formula	space group	system	functional	calculated band-gap energy [eV]
FePtNi10	C2/m	-0.8% uniaxial strain along [010]	DFT-PBEsol	0.0
monoclinic ZnWO4	-	+2% uniaxial strain along [010], other dimensions held	DFT-HSE06	4.5
ScSnSbTe4	R3m	-	HSEsol	0.6
L21 TiCu2Al	-	-	PBEsol+DMFT	0.0
Ca3CdO4	Pmmm	-1.5% biaxial strain in the (001) plane, other dimensions held	r2SCAN+D3(BJ)-ATM	3.0
CaO3	Aea2	-	DFT (LDA)	2.2
In2GaNSb2	P-4m2	-	DFT-HSE06	0.0
Nb9FeRu2	C2/m	-	BEEF-vdW	0.0